(111)-oriented Ca8Zn7BeO16 surface [Cm, monoclinic] by DFT (r2SCAN) → E_surf 1.1 J m⁻²
Sr2CdTeO6 [P2_1/c, monoclinic] by DFT (r2SCAN) → mean atomic volume 14 Å3/atom
Ca7Mg4NiO12 [P3m1, trigonal] by PBE0 → density 3.67 g/cc, ΔE vs. competing phases 99 meV atom⁻¹
rock-salt CdS, C interstitial (C_i) by DFT (r2SCAN) (remark: may include the filling of a band) → binding energy of a single interstitial C atom -4.52 eV
ScWN2 [P-1, triclinic] by hybrid DFT (HSE06) → theoretical minimum direct energy gap 0.88 eV
(11-24)-oriented Lu2In surface [P6_3/mmc, hexagonal] by r2SCAN+rVV10 → E_surf 1.3 J m⁻²
Cs2SiS3 [C2/m, monoclinic] by hybrid DFT (HSE06) → ΔEf -1.3 eV atom⁻¹
La12Bi3AsO28 [C2/m] by r2SCANh → theoretical energy gap 2.8 eV